Calculated properties

[DFT-HSE06] zinc tin trioxide (No. 30), neutral O vacancy (site 4 of 4), 40-atom simulation cell, with respect to the elemental phases (remark: doubtful: it includes the strain energy of another functional's geometry): formation energy = 3.30 eV
[DFT-PBEsol] Y4Co4Ga (No. 12), neutral Co vacancy (10-fold site), 27-atom simulation cell, with respect to the elemental phases: formation energy = 0.87 eV
[DFT-HSE06] FrTl2F7 (Cmmm), neutral F interstitial, 30-atom cell, from the pure elements (remark: doubtful: it includes the strain energy of another functional's geometry): formation energy = 1.06 eV
[DFT-PBEsol] Ga6AlP5As2 (No. 8), neutral As vacancy (site 1 of 2), 42-atom simulation cell, with respect to the elemental phases (remark: doubtful): formation energy = 3.30 eV
[vdW-DF-cx] CrIr2Rh (No. 119), neutral Ir vacancy (site 1 of 2), 32-atom simulation cell, with respect to the elemental phases (remark: doubtful: it includes the strain energy of another functional's geometry): formation energy = 2.86 eV
[DFT-PBEsol] Ti3SnH (No. 221), neutral H vacancy, 35-atom simulation cell, with respect to the elemental phases: formation energy = 1.09 eV
[SCAN+rVV10] Cr5Ir (No. 123), neutral Cr vacancy (14-fold site), 24-atom supercell, Cr-rich conditions (remark: doubtful: it includes the strain energy of another functional's geometry): formation energy = 2.43 eV
[OFR2] Ga4AlAs3Sb2 (No. 8), neutral Al interstitial, 30-atom simulation cell, with respect to the elemental phases (remark: doubtful: it includes the strain energy of another functional's geometry): formation energy = 2.62 eV